aqueous cleavage of the Si-O bond of Si(OH)2-O in the ring Si(OH)2O(SiH2O)3 (a cluster model of SiO2) by water, associative route in pure H₂O, 3 explicit waters in addition to the reactants; PBE0-D3(BJ)/SMD//B3LYP-D4 (remark: this method missed its lab check; in ωB97M-V/SMD it lies below a neighboring minimum, so is no barrier from that side); Gibbs free energy of TS2 (2 H transfers) relative to the separated reactants at 25 °C 75.0 kJ mol⁻¹; G(TS3, Si-O breaking + H transfer) − G(separated reactants) at 25 °C 84.3 kJ mol⁻¹
Si-O bond breaking by HF(aq) in a cluster model of HSQ (SiH(OH)$_{2}$-OSiH$_{3}$), microsolvated by 3 extra waters, 1 mol/L etchant, associative route; r²SCAN-D4/SMD//B3LYP-D4 (remark: this method missed its lab check; in ωB97M-V/SMD it lies below a neighboring minimum, so is no barrier from that side); Gibbs free energy of the second transition state (H transfer) relative to the separated reactants at 25 °C 30.6 kJ mol⁻¹; Gibbs free energy of TS3 (Si-O bond cleavage) relative to the separated reactants at 25 °C 34.2 kJ mol⁻¹
Si-O bond-breaking step in the etching of borosilicate glass by aqueous HF + H$_{3}$O⁺ (cluster model SiF$_{3}$-OB(OH)$_{2}$), associative mechanism, 3 additional explicit waters, preformed etchant complex at 1 mol/L; r²SCAN-D4/SMD//B3LYP-D4 (remark: this method missed its lab check; a structure keeps a stray imaginary mode); ΔG(TS2, Si–O formation + H transfer) vs. separated reactants at 25 °C 29.7 kJ mol⁻¹
breaking in water of the silicon–oxygen bond of Si(OH)$_{2}$F-OSi(OH)$_{3}$, a cluster mimicking SiO$_{2}$, by NH$_{2}$OH binding through its own oxygen, microsolvated by 3 extra waters, 1 mol/L etchant, associative route; r²SCAN-D4/SMD//B3LYP-D4 (remark: this method missed its lab check; in ωB97M-V/SMD it lies below a neighboring minimum, so is no barrier from that side); Gibbs free energy of TS2 (3 H transfers) relative to the separated reactants at 25 °C 53.2 kJ mol⁻¹
aqueous scission of the silicon–oxygen bond in Si(OH)$_{3}$-OSi(OH)F$_{2}$ (a molecular model for SiO$_{2}$) by HF in the presence of H$_{3}$O⁺, associative mechanism, 3 additional explicit waters, preformed etchant complex at 1 mol/L; PBE0-D3(BJ)/SMD//B3LYP-D4 (remark: this method missed its lab check; in ωB97M-V/SMD it lies below a neighboring minimum, so is no barrier from that side); Gibbs free energy of the second transition state (H transfer) relative to the separated reactants at 25 °C 26.5 kJ mol⁻¹
H$_{3}$O⁺-mediated Si–N hydrolysis in the SiN_x cluster model Si(NH$_{2}$)(OH)$_{2}$-N(SiH$_{3}$)$_{2}$ in aqueous acid, microsolvated by 3 extra waters, 1 mol/L etchant, associative route; ωB97M-V/C-PCM//B3LYP-D4 (remark: this method missed its lab check; in ωB97M-V/SMD it lies below a neighboring minimum, so is no barrier from that side); Gibbs free energy of the second transition state (H transfer) relative to the separated reactants at 25 °C 6.7 kJ mol⁻¹
aqueous cleavage of the Si-O bond of SiH-O at a corner of the cage Si4O6, whose other corners bear H (a cluster model of hydrogen silsesquioxane) by water, associative route in pure H₂O, 3 explicit waters in addition to the reactants; LC-ωPBE-D3(BJ)/SMD//B3LYP-D4 (remark: this method missed its lab check; in ωB97M-V/SMD it lies below a neighboring minimum, so is no barrier from that side); Gibbs free energy of TS2 (2 H transfers) relative to the separated reactants at 25 °C 44.1 kJ mol⁻¹; G$_{rel}$ of TS3 (breaking Si···O bond, 2 H transfers, zero at separated reactants, 25 °C) 48.2 kJ mol⁻¹
the aqueous cleavage of the Si-As bond of Si(OH)3-AsH2 (a cluster model of arsenic-doped silicon) by OH⁻, 3 further explicit waters, etchant at 1 mol/L, associative path; ωB97M-V/C-PCM//B3LYP-D4 (remark: this method missed its lab check; in ωB97M-V/SMD it lies below a neighboring minimum, so is no barrier from that side); ΔG‡(TS2) with respect to the separated reactants for Si–As bond scission at 25 °C -13.9 kJ mol⁻¹